Relaxed structures from a DFT study of the P vacancy at the In core of the 30° Shockley partial in InP (F-43m)

They can include metastable forms and reference structures, such as a clean host or a free molecule. Learned potentials proposed many of the starting structures, and made any amorphous part.

The defect in the dipole's cell (In288P287, charge -1), relaxed in r2SCAN:
575
Lattice="22.3452 -20.4671 0.9988 21.172 20.4671 -0.9253 0 0 16.707" pbc="T T T"
P 13.001 9.806 -0.383
In 29.909 10.642 -0.359
In 27.57 7.194 -0.264
P 27.52 9.759 -0.267
In 15.43 10.647 -0.261
P 17.901 6.393 -0.216
P 25.156 6.367 -0.199
In 20.324 7.228 -0.187
P 20.286 9.784 -0.203
In 22.703 10.624 -0.207
P 15.453 13.207 -0.234
P 22.697 13.183 -0.167
In 25.105 14.028 -0.207
In 17.878 14.051 -0.168
P 22.838 2.967 -0.097
In 17.981 3.841 -0.144
In 25.255 3.808 -0.126
P 17.946 16.608 -0.078
P 25.127 16.586 -0.122
In 20.371 17.468 -0.063
In 15.871 0.448 0.046
P 13.53 -0.474 0.146
P 20.575 -0.421 0.058
P 28.137 -0.358 0.119
In 22.994 0.412 0.052
In 30.717 0.559 0.112
P 18.305 -3.82 0.213
P 25.614 -3.803 0.221
In 20.716 -2.975 0.183
In 13.552 -3.031 0.295
In 28.041 -2.921 0.286
P 30.52 -7.213 0.419
In 11.177 -6.566 0.477
P 11.228 -4.048 0.491
P 8.736 -7.281 0.609
In 32.883 -6.165 0.583
P 32.812 -3.544 0.602
In 6.343 -3.009 0.732
In 35.319 -2.864 0.876
P 6.39 -0.444 0.869
In 4.053 0.466 0.987
P 42.942 -0.439 1.089
In 40.541 0.423 1.149
P 35.433 -0.318 1.21
P 4.405 3.001 1.241
In 6.858 3.834 1.306
P 6.922 6.39 1.427
In 35.934 3.905 1.473
P 35.974 6.457 1.53
P 9.977 -0.635 1.631
P 33.542 3.166 1.639
In 9.359 7.214 1.628
P 11.897 2.925 1.725
In 31.14 7.291 1.678
P 31.128 9.839 1.715
In 11.785 10.701 1.681
P 28.779 6.339 1.814
P 14.246 6.391 1.777
P 16.651 9.795 1.836
In 26.319 10.612 1.828
In 14.309 3.833 1.855
In 28.892 3.755 1.866
P 21.533 6.376 1.909
In 16.672 7.237 1.862
In 23.95 7.214 1.89
P 23.907 9.774 1.879
In 19.073 10.637 1.884
P 19.085 13.196 1.921
P 26.306 13.173 1.867
In 21.501 14.044 1.931
In 33.031 0.64 1.956
P 19.197 2.979 1.965
P 26.464 2.951 1.958
In 21.616 3.819 1.975
P 21.558 16.602 2.021
In 23.97 17.464 1.993
P 24.252 -0.432 2.129
In 12.248 0.413 2.148
In 19.371 0.43 2.147
In 26.69 0.391 2.09
In 21.93 -16.621 2.236
P 16.963 -0.42 2.195
P 19.526 -17.482 2.274
P 22.001 -14.063 2.327
In 24.416 -13.213 2.339
In 22.002 -6.384 2.348
P 21.939 -3.828 2.275
In 17.108 -2.975 2.306
In 24.358 -2.985 2.287
In 17.201 -13.181 2.38
P 24.438 -10.656 2.376
P 17.204 -10.626 2.417
In 19.612 -9.785 2.373
In 26.858 -9.81 2.428
P 26.846 -7.257 2.406
P 19.588 -7.228 2.36
In 14.753 -6.4 2.445
P 29.207 -3.861 2.392
P 14.712 -3.842 2.41
In 29.268 -6.396 2.487
In 9.962 -3.102 2.474
P 31.724 -10.68 2.579
In 12.373 -9.818 2.553
P 12.357 -7.265 2.602
P 34.142 -7.19 2.629
In 7.531 -6.439 2.708
In 31.473 -2.593 2.726
In 36.574 -6.365 2.834
P 7.558 -3.886 2.771
In 7.822 0.43 2.801
P 36.622 -3.808 2.911
In 39.067 -2.992 3.008
P 2.962 -0.441 3.094
In 0.569 0.432 3.15
P 39.279 -0.436 3.191
In 36.867 0.407 3.237
P 8.137 2.929 3.379
P 37.095 2.976 3.527
In 34.754 7.25 3.635
In 32.317 3.946 3.728
P 10.586 6.312 3.739
In 10.596 3.729 3.752
P 32.327 6.485 3.76
In 13.002 7.225 3.846
P 12.999 9.798 3.788
In 29.923 10.651 3.818
P 30.094 2.66 3.851
In 27.578 7.203 3.896
P 27.529 9.767 3.906
In 15.423 10.654 3.911
P 15.44 13.218 3.933
In 30.33 -0.152 4.04
P 15.534 2.976 3.982
In 17.965 3.821 4.038
In 25.244 3.801 4.027
P 17.891 6.379 3.962
P 25.163 6.364 3.972
In 20.314 7.222 3.991
P 20.286 9.782 3.973
In 22.703 10.629 3.97
P 22.711 13.19 4.008
In 25.123 14.043 3.969
In 17.866 14.054 4.008
P 22.831 2.965 4.07
P 17.925 16.613 4.099
P 25.186 16.608 4.053
In 20.347 17.467 4.115
P 27.784 -0.496 4.235
P 20.61 -0.433 4.22
In 15.673 0.43 4.246
In 23.018 0.413 4.199
P 23.125 -17.477 4.324
In 25.545 -16.615 4.336
In 18.313 -16.626 4.369
P 25.624 -14.059 4.433
In 20.789 -13.211 4.421
P 23.194 -7.255 4.447
P 25.523 -3.876 4.41
P 18.321 -3.837 4.387
In 20.727 -2.986 4.358
In 27.936 -3.042 4.438
P 13.23 -0.432 4.373
P 18.383 -14.063 4.456
In 28.049 -13.211 4.507
P 20.805 -10.652 4.461
P 28.086 -10.652 4.528
In 15.992 -9.804 4.516
In 23.219 -9.809 4.462
P 15.972 -7.248 4.516
In 18.376 -6.393 4.452
In 25.615 -6.423 4.483
In 13.477 -2.984 4.477
P 13.593 -10.667 4.606
P 30.525 -7.232 4.595
P 32.987 -3.76 4.627
In 30.513 -9.796 4.651
In 11.112 -6.361 4.664
In 32.945 -6.318 4.71
P 11.058 -3.766 4.685
P 8.73 -7.259 4.788
In 6.43 -3.002 4.901
In 33.443 0.621 4.895
In 35.422 -2.966 5.028
P 6.733 -0.441 4.994
In 4.284 0.424 5.13
P 42.838 -0.438 5.268
In 40.433 0.427 5.325
P 35.719 -0.434 5.356
P 4.443 2.979 5.407
In 6.882 3.814 5.464
In 35.916 3.883 5.621
P 6.931 6.375 5.59
P 35.961 6.435 5.712
P 33.541 3.053 5.761
In 9.363 7.205 5.798
P 11.847 2.89 5.934
In 28.884 3.674 5.896
P 28.781 6.278 5.944
In 31.132 7.266 5.868
P 31.123 9.817 5.893
In 11.795 10.669 5.868
In 14.282 3.801 6.045
P 14.231 6.366 5.959
In 16.66 7.224 6.037
P 16.643 9.786 6.006
In 26.316 10.604 6
P 26.297 13.163 6.049
P 26.444 2.939 6.115
P 19.202 2.977 6.139
P 21.533 6.373 6.083
In 23.949 7.208 6.057
P 23.904 9.768 6.053
In 19.067 10.632 6.058
P 19.084 13.192 6.089
In 21.5 14.044 6.1
In 23.973 17.474 6.149
In 21.62 3.816 6.15
P 21.562 16.604 6.183
P 24.169 -0.455 6.324
P 16.982 -0.431 6.293
P 31.54 -0.442 6.314
In 19.383 0.426 6.282
In 26.575 0.386 6.288
In 21.91 -16.621 6.415
P 19.501 -17.483 6.45
P 21.993 -14.062 6.505
In 24.408 -13.205 6.519
P 19.573 -7.24 6.547
In 21.986 -6.399 6.532
P 14.71 -3.856 6.536
P 21.915 -3.844 6.468
In 17.104 -2.985 6.462
In 24.329 -3.004 6.483
In 17.19 -13.197 6.555
P 17.193 -10.64 6.602
P 24.441 -10.648 6.553
In 19.601 -9.797 6.554
In 26.865 -9.803 6.609
P 26.863 -7.246 6.582
In 14.754 -6.414 6.602
P 29.269 -3.824 6.553
In 12.113 0.406 6.57
In 12.367 -9.836 6.686
P 12.356 -7.283 6.69
In 29.288 -6.378 6.663
In 31.726 -2.952 6.676
P 31.727 -10.691 6.755
P 34.157 -7.232 6.823
In 7.523 -6.455 6.897
In 9.925 -3.102 6.915
In 36.581 -6.387 7.027
P 7.525 -3.906 6.993
P 36.636 -3.827 7.13
In 39.07 -2.984 7.2
P 2.986 -0.429 7.178
In 7.681 0.446 7.228
In 0.583 0.433 7.255
P 39.236 -0.425 7.414
In 36.82 0.463 7.503
P 8.092 2.964 7.582
P 9.936 -0.627 7.741
P 37.07 3.012 7.712
In 34.751 7.271 7.814
In 10.564 3.746 7.95
In 32.37 3.85 7.88
P 10.576 6.323 7.921
P 32.354 6.419 7.921
In 12.999 7.218 8.03
In 27.578 7.158 8.039
P 13.004 9.788 7.979
In 29.908 10.627 7.991
P 29.998 2.975 8.085
P 17.898 6.393 8.139
P 25.157 6.355 8.144
P 27.523 9.731 8.067
In 15.43 10.64 8.091
In 22.698 10.623 8.145
P 15.456 13.202 8.115
In 25.099 14.029 8.144
In 30.174 0.436 8.246
P 15.564 2.983 8.159
P 22.833 2.962 8.249
In 17.982 3.839 8.212
In 25.25 3.797 8.205
In 20.321 7.226 8.167
P 20.28 9.784 8.151
P 22.691 13.183 8.186
In 17.88 14.05 8.183
P 25.122 16.587 8.232
P 17.952 16.608 8.271
In 20.375 17.471 8.29
P 27.785 -0.452 8.385
P 20.55 -0.431 8.412
In 15.876 0.448 8.404
In 22.963 0.408 8.399
P 23.131 -17.479 8.487
In 25.553 -16.619 8.494
In 20.702 -2.985 8.542
P 13.533 -0.476 8.501
In 18.304 -16.624 8.55
P 18.381 -14.062 8.634
P 25.627 -14.062 8.599
In 20.788 -13.21 8.6
P 20.812 -10.65 8.637
In 23.226 -9.801 8.64
P 23.211 -7.244 8.623
In 18.359 -6.389 8.632
P 18.292 -3.831 8.569
P 25.58 -3.845 8.576
In 13.55 -3.034 8.649
In 28.01 -2.996 8.608
In 28.056 -13.226 8.674
P 28.088 -10.663 8.704
In 15.978 -9.798 8.695
P 15.951 -7.239 8.697
In 25.631 -6.399 8.654
P 13.569 -10.635 8.784
In 30.514 -9.807 8.824
P 30.524 -7.239 8.773
In 11.174 -6.572 8.829
P 11.227 -4.053 8.845
P 32.983 -3.781 8.822
In 32.949 -6.348 8.892
P 8.735 -7.294 8.962
In 6.339 -3.008 9.086
In 35.414 -2.931 9.219
P 6.386 -0.443 9.221
In 4.047 0.465 9.338
P 42.929 -0.435 9.429
In 40.525 0.426 9.474
P 35.607 -0.391 9.586
P 4.403 3 9.595
In 6.856 3.832 9.661
In 35.915 3.884 9.834
P 6.92 6.387 9.782
P 35.965 6.438 9.887
P 9.977 -0.635 9.985
P 33.515 3.12 9.996
In 9.358 7.207 9.984
In 31.158 7.265 10.017
P 11.899 2.925 10.08
P 14.244 6.394 10.143
P 31.133 9.818 10.061
In 11.793 10.671 10.053
In 14.31 3.836 10.215
In 28.841 3.816 10.202
P 28.771 6.377 10.151
In 16.672 7.238 10.219
In 23.955 7.207 10.238
P 16.647 9.797 10.195
P 23.908 9.768 10.226
In 19.07 10.638 10.24
In 26.32 10.604 10.161
P 26.305 13.167 10.211
P 19.203 2.979 10.322
P 26.442 2.959 10.311
In 21.624 3.815 10.333
P 21.537 6.372 10.26
P 19.078 13.198 10.279
In 21.496 14.045 10.285
In 23.965 17.465 10.348
P 31.263 -0.466 10.365
P 21.551 16.605 10.379
P 24.189 -0.444 10.494
In 12.249 0.413 10.502
In 19.384 0.429 10.517
In 26.593 0.406 10.47
P 19.513 -17.482 10.62
In 21.921 -16.623 10.586
P 21.934 -3.835 10.631
In 24.354 -2.995 10.647
P 16.972 -0.418 10.556
P 21.999 -14.064 10.679
In 17.194 -13.193 10.734
In 24.415 -13.212 10.693
P 24.441 -10.653 10.73
In 19.607 -9.792 10.727
P 19.582 -7.235 10.715
In 21.995 -6.389 10.703
P 29.233 -3.844 10.742
In 17.107 -2.974 10.663
In 33.509 0.66 10.67
P 17.199 -10.637 10.771
In 26.862 -9.806 10.782
P 26.854 -7.25 10.756
In 14.752 -6.402 10.799
In 29.279 -6.397 10.841
P 14.711 -3.843 10.765
In 9.96 -3.102 10.826
In 31.652 -2.954 10.823
P 31.724 -10.687 10.937
In 12.373 -9.822 10.905
P 12.356 -7.269 10.954
P 34.159 -7.228 11.012
In 7.529 -6.44 11.055
P 7.556 -3.886 11.121
In 36.59 -6.395 11.199
In 7.82 0.43 11.154
P 36.651 -3.838 11.291
In 39.093 -3.005 11.372
P 2.955 -0.44 11.445
In 0.559 0.433 11.497
P 39.365 -0.456 11.563
In 36.976 0.383 11.649
P 8.137 2.929 11.733
P 37.093 2.966 11.888
In 34.776 7.271 11.995
In 10.596 3.73 12.107
In 32.389 3.979 12.126
P 10.586 6.314 12.096
P 32.35 6.513 12.118
In 12.998 7.234 12.214
In 27.566 7.235 12.242
P 12.992 9.812 12.176
In 29.928 10.658 12.157
P 15.538 2.978 12.338
P 30.045 2.97 12.28
P 17.895 6.38 12.316
P 25.165 6.367 12.328
In 20.32 7.222 12.344
P 20.289 9.782 12.325
P 27.527 9.793 12.25
In 22.707 10.627 12.32
In 15.423 10.651 12.276
P 15.434 13.214 12.313
In 25.125 14.039 12.318
P 22.841 2.967 12.434
In 17.97 3.823 12.394
In 25.251 3.805 12.405
P 22.712 13.189 12.359
In 17.863 14.049 12.374
P 25.186 16.605 12.404
In 30.139 0.392 12.491
P 17.918 16.607 12.478
In 20.343 17.464 12.479
P 27.754 -0.451 12.601
P 20.636 -0.425 12.595
In 15.676 0.432 12.602
In 23.053 0.418 12.608
P 23.121 -17.476 12.673
In 18.309 -16.627 12.723
In 25.542 -16.613 12.687
P 18.33 -3.829 12.742
In 20.736 -2.979 12.717
P 13.232 -0.429 12.727
P 18.388 -14.062 12.809
P 25.625 -14.056 12.787
In 20.794 -13.206 12.774
P 20.813 -10.645 12.813
In 23.227 -9.795 12.815
P 23.21 -7.238 12.799
In 18.384 -6.385 12.807
In 25.631 -6.394 12.833
P 25.573 -3.841 12.756
In 13.478 -2.981 12.83
In 27.999 -2.992 12.809
In 28.05 -13.206 12.861
P 28.088 -10.645 12.884
In 16.003 -9.793 12.871
P 15.98 -7.239 12.87
P 13.604 -10.65 12.96
In 30.515 -9.788 13.003
P 30.529 -7.219 12.952
In 11.113 -6.355 13.015
P 11.058 -3.762 13.037
P 32.975 -3.725 12.979
P 8.732 -7.254 13.134
In 32.946 -6.301 13.067
In 6.428 -3.001 13.253
P 6.729 -0.44 13.346
In 35.443 -2.964 13.389
In 4.28 0.427 13.481
In 33.604 0.646 13.466
P 42.862 -0.442 13.634
In 40.467 0.429 13.709
P 35.861 -0.465 13.786
P 4.442 2.982 13.758
In 6.882 3.819 13.816
P 6.934 6.382 13.943
In 35.946 3.897 13.998
P 35.983 6.451 14.07
P 33.565 3.111 14.192
In 9.365 7.217 14.152
In 31.143 7.317 14.215
P 31.13 9.86 14.241
In 11.775 10.733 14.241
P 11.847 2.892 14.287
P 14.234 6.368 14.317
P 28.767 6.407 14.324
In 14.281 3.803 14.399
In 28.847 3.846 14.353
P 21.538 6.376 14.437
In 16.664 7.225 14.392
In 23.955 7.213 14.417
P 16.648 9.785 14.365
P 23.908 9.772 14.406
In 19.072 10.63 14.413
In 26.319 10.609 14.357
P 19.088 13.189 14.449
P 26.3 13.167 14.402
P 31.503 -0.354 14.539
P 19.208 2.981 14.495
P 26.461 2.961 14.499
In 21.626 3.82 14.512
In 21.504 14.042 14.455
P 21.565 16.601 14.541
In 23.976 17.471 14.503
P 16.988 -0.426 14.648
In 19.39 0.43 14.643
P 24.283 -0.416 14.721
P 19.507 -17.478 14.804
In 21.916 -16.616 14.769
P 21.947 -3.821 14.818
In 17.11 -2.979 14.816
In 24.366 -2.972 14.835
In 26.734 0.415 14.772
P 21.999 -14.056 14.858
In 17.209 -13.182 14.911
In 24.412 -13.195 14.872
P 24.447 -10.637 14.907
In 19.616 -9.782 14.908
P 19.592 -7.224 14.9
P 26.868 -7.227 14.933
In 22.006 -6.378 14.885
P 14.716 -3.846 14.889
P 29.266 -3.797 14.921
In 12.111 0.408 14.923
P 17.208 -10.625 14.956
In 12.378 -9.813 15.039
In 26.869 -9.787 14.964
P 12.362 -7.263 15.042
In 14.762 -6.402 14.955
In 29.289 -6.353 15.018
In 31.686 -2.86 15.015
P 31.726 -10.676 15.109
P 34.111 -7.146 15.229
In 7.527 -6.453 15.246
P 7.527 -3.904 15.344
In 9.926 -3.099 15.267
In 36.563 -6.374 15.4
P 36.59 -3.819 15.525
P 2.995 -0.431 15.536
In 39.04 -2.985 15.572
In 0.595 0.434 15.621
In 7.679 0.447 15.58
P 39.276 -0.432 15.801
In 36.868 0.45 15.942
P 8.092 2.966 15.934
P 9.934 -0.625 16.094
P 37.102 3.01 16.078
In 34.777 7.309 16.166
In 10.563 3.75 16.302
In 32.378 3.984 16.281
P 10.576 6.329 16.272
P 32.365 6.525 16.279
P 30.04 3.029 16.425
In 12.996 7.232 16.379
P 15.564 2.982 16.509
P 23.135 -17.476 16.841
In 25.557 -16.614 16.846
In 18.325 -16.615 16.911
P 18.395 -14.052 16.991
P 25.632 -14.057 16.952
In 20.8 -13.198 16.955
In 28.06 -13.216 17.027
P 20.823 -10.637 16.991
In 15.993 -9.778 17.047
In 23.237 -9.783 16.994
P 15.962 -7.221 17.05
P 23.231 -7.223 16.976
In 18.371 -6.377 16.984
In 25.653 -6.364 17.012
P 28.093 -10.652 17.057
P 13.583 -10.603 17.136
In 30.519 -9.784 17.178
